[GGA-PBE] ordered Sn0.25Si0.25Ge0.5 in P3m1, +3% biaxial strain in the (0001) plane, other dimensions held: density of states at the Fermi level = 0.074 states/eV per atom, energy relative to the unstrained cell = 19.22 meV/atom, mean in-plane stress, positive in tension = 3.683 GPa
[GGA-PBEsol] HfTaNi2 intermetallic in P4/mmm: density of states at the Fermi level = 0.976 states/eV per atom, mean Fermi velocity = 3.543 10⁵ m/s
[GGA-PBE] barium titanium ruthenium oxide (Ba2TiRuO6) in Fm-3m: density of states at the Fermi level = 0.230 states/eV per atom, spin polarisation near the Fermi level = -99.93 %, largest spin moment on one atom = 1.064 μB
[GGA-PBE] FeB-type MnB in Pnma: density of states at the Fermi level = 0.545 states/eV per atom, spin polarisation near the Fermi level = 34.80 %, largest spin moment on one atom = 1.859 μB